First-principles data

crystal, case, method, remark, "EB(Hf 4f7/2) (adsorbate-free surface E_vac = 0, calibrated to one experimental line) [eV]"
"hydroxylated m-HfO2(-111) surface with terminal OH, bridging OH and H2O coverages of 2.3, 2.3 and 2.3 nm⁻²", "surface Hf atom (bonded to 6 O, and to N of the adsorbate; 1.9 Å below the adsorbate-free surface's top heavy atom) beside the adsorbed product of the step O-H* + SiH2(NEt2)2 → O-SiH2(NEt2)* + HNEt2, adsorbed at a surface density of 0.76 × 10¹⁴ per cm²", r2SCAN ΔSCF on r2SCAN+rVV10 geometries, "its lab check passed, but had no case like this; its calibration, in a metal, may not carry over; the product may have lower forms; less sure for a transition metal in a compound", 21.20